| formula | case | functional | remark | result |
|---|---|---|---|---|
| low-density a-InGaZnO4 (5.53 g/cm³) with interstitial O | site-averaged | HISS + transition-state theory with r2SCAN prefactors | a learned potential made the glass; not checked against measurements; it may sooner change its charge at most sites; a lower hop is often missed | lg of the lowest-barrier O-O bond exchange rate to another O pair in s⁻¹, charge 0, at 100 °C -12.2; lg of the lowest-barrier O-O bond exchange rate to another O pair in s⁻¹, charge 0, at 250 °C -4.9; lg of the lowest-barrier O-O bond exchange rate to another O pair in s⁻¹, charge 0, at 400 °C -0.9 |
| vacant O site in amorphous In–Y oxide (In:Y = 5:1) | site-averaged | HSE06 + transition-state theory with r2SCAN prefactors | a learned potential made the glass; not checked against measurements | lg(k/s⁻¹) of lowest-barrier vacancy hopping at 100 °C in charge state +2 4.0; lg(k/s⁻¹) of lowest-barrier vacancy hopping at 250 °C in charge state +2 6.6; lg(k/s⁻¹) of lowest-barrier vacancy hopping at 400 °C in charge state +2 8.0 |
| O vacancy capturing one H in amorphous In-W-O (In:W = 14:1) | site-averaged | DD-PBE0 + transition-state theory with r2SCAN prefactors | a learned potential made the glass; not checked against measurements; only 4 of 12 sites gave a value; in r2SCAN it would probably ionise first at some sites | log10 of the lowest-barrier hop's rate per second (charge +1, the O about the H rearrange, at 100 °C) 6.8; log10 of the lowest-barrier hop's rate per second (charge +1, the O about the H rearrange, at 250 °C) 8.6; log10 of the lowest-barrier hop's rate per second (charge +1, the O about the H rearrange, at 400 °C) 9.6 |
| V_O containing one H in amorphous In_3Al_1Zn_2O_x | site-averaged | HSE06 + transition-state theory with r2SCAN prefactors | a learned potential made the glass; not checked against measurements; in r2SCAN it would probably ionise first at some sites | log10 rate constant (s⁻¹) at 100 °C for M–H → M′–H transfer over the lowest barrier, q = +1 -5.0; log10 rate constant (s⁻¹) at 250 °C for M–H → M′–H transfer over the lowest barrier, q = +1 0.3; log10 rate constant (s⁻¹) at 400 °C for M–H → M′–H transfer over the lowest barrier, q = +1 3.2 |
| substitutional Cl at the O site in a-InGaZnO with In:Ga:Zn = 3:2:1 | site-averaged | DD-PBE0 + transition-state theory with r2SCAN prefactors | a learned potential made the glass; not checked against measurements; a lower hop is often missed; one hop doesn't show how mobile it is | log10 of the lowest-barrier hop rate per second, charge +1, Cl moving to another site, at 100 °C -11.0; log10 of the lowest-barrier hop rate per second, charge +1, Cl moving to another site, at 250 °C -4.0; log10 of the lowest-barrier hop rate per second, charge +1, Cl moving to another site, at 400 °C -0.2 |
| an interstitial N2 molecule in amorphous In-Zn oxide (In:Zn = 1:5) | mean over sites beside voids | HSE06 (relaxed in HSE06) + transition-state theory with r2SCAN prefactors | a learned potential made the glass; not checked against measurements; a lower hop is often missed; one hop doesn't show how mobile it is | log10 of the lowest-energy-barrier N2 hop rate per second at 100 °C (charge 0) -7.8; log10 of the lowest-energy-barrier N2 hop rate per second at 250 °C (charge 0) -1.8; log10 of the lowest-energy-barrier N2 hop rate per second at 400 °C (charge 0) 1.5 |
| a-In-Ga-Zn-O (In:Ga:Zn = 2:1:3) containing an O_i defect | site-averaged | HSE06 (relaxed in HSE06) + transition-state theory with r2SCAN prefactors | a learned potential made the glass; not checked against measurements; it may sooner change its charge at most sites; a lower hop is often missed | lg of the lowest-barrier O-O bond exchange rate to another O pair in s⁻¹, charge 0, at 100 °C -6.9; lg of the lowest-barrier O-O bond exchange rate to another O pair in s⁻¹, charge 0, at 250 °C -1.1; lg of the lowest-barrier O-O bond exchange rate to another O pair in s⁻¹, charge 0, at 400 °C 2.2 |
| O vacancy capturing one H in amorphous In-Sb-O (In:Sb = 5:1) | site-averaged | DD-PBE0 + transition-state theory with r2SCAN prefactors | a learned potential made the glass; not checked against measurements; in r2SCAN it would probably ionise first at some sites | log₁₀ Γ (Γ in s⁻¹), minimum-barrier hop from metal-bonded H to hydroxyl, charge +1, T = 100 °C 1.6; log₁₀ Γ (Γ in s⁻¹), minimum-barrier hop from metal-bonded H to hydroxyl, charge +1, T = 250 °C 4.8; log₁₀ Γ (Γ in s⁻¹), minimum-barrier hop from metal-bonded H to hydroxyl, charge +1, T = 400 °C 6.6 |